Q: What does DFT (PBEsol) give for Hf2TaZr3GaBi2 (#38) (remark: doubtful: the reference from which the result counts may be unsound)?
A: The energy relative to the composition-weighted average of Hf3Zr3GaBi2 and Ta3Zr3GaBi2 in their P-62m forms is -4.151 meV per atom.